compound & space group & case & method & remark & result & expt. \\
\hline
K2PbSiTe4 & C2/m & (010) surface, 8.4 Å film & DFT-PBE & - & mean nearest-neighbour (NN) spacing 2.883 angstrom; height difference between the highest and lowest nuclei in the film 8.814 angstrom; shortest nearest-neighbor distance 2.529 angstrom & - \\
V2CN & P4/mmm & B substituting for C, 25% B & DFT-PBE & - & near-Fermi-level density of states (DOS, window half-width ≈ 0.4 eV) 0.620 states/eV per atom & - \\
YN & Fm-3m & (001) surface, 9.6 Å film & DFT-PBEsol & doubtful: it includes the strain energy of another functional's geometry & surface energy per unit area 1.09 J/m^2 & - \\
monoclinic ordered InSe$_{0.75}$S$_{0.25}$ & Cm & nanosheet, 2-layer slab & HSE06@PBE & - & theoretical band gap 1.72 eV & - \\
IrCoCuAl3 & P4mm & Cd substituting for Al (next to 4 Cu and 4 Ir), 1 in 12 & DFT (LDA) & doubtful: it includes the strain energy of another functional's geometry & substitution energy 1.48 eV & - \\
SrAu2 & P6/mmm & neutral Au interstitial, 36-atom cell & revTPSS & - & near-Fermi-level density of states (DOS, window half-width ≈ 0.4 eV) 0.321 states/eV per atom & - \\
indium phosphide (InP) & - & (110) surface plane, 4.2 Å thick film & DFT-PBE & - & ionization potential (IP) 5.23 eV & ionisation energy = 5.69 eV ((110) face, photothreshold) \\
zinc-blende gallium bismuthide(110) & - & 11.4 Å thick film & DFT-PBE & - & surface energy per unit area 0.33 J/m^2 & - \\
Ge4OS3 & Pm & - & rev-vdW-DF2 & - & lattice parameter a 4.426 angstrom; b lattice parameter 3.513 angstrom; c 10.19 angstrom; cell angle beta (conventional cell) 92.94 degrees & - \\
carbon (C) & - & substitutional N impurity in a sheet, 1-in-32 replacement & DFT-PBE & doubtful: it includes the strain energy of another functional's geometry & substitution energy 0.87 eV & - \\
Zr2Nb3Si2N3 & Cm & - & DFT-PBEsol & - & ΔE$_f$ -1.03 eV atom⁻¹ & - \\
monoclinic NbW$_2$Mo$_2$(010) & Cm & 6.8 Å thick film & DFT-PBE & - & surface energy per unit area 3.03 J/m^2 & - \\
zinc-blende gallium nitride(110) & - & 9.5 Å thick film & DFT-PBE & - & electron affinity 3.95 eV & GaN (P63mc): electron affinity = 4.11 eV (n-type) \\
rock-salt lead selenide(110) & - & 4.4 Å thick film & HSE06@PBE & - & ionization potential (IP) 5.13 eV & - \\
rhombohedral ordered SnS$_{1.25}$Se$_{0.75}$ & R3m & neutral Se-site vacancy, supercell size: 24 atoms & DFT-r2SCAN & - & average outward breathing displacement of the defect's nearest neighbours 0.053 angstrom; displacement d$_{max}$ of the most displaced host atom 0.608 angstrom & - \\
Ga2NAs & R3m & (11-20) surface, 3.6 Å film & MACE-MPA-0 (machine-learned potential) & - & surface energy per unit area 0.27 J/m^2 & - \\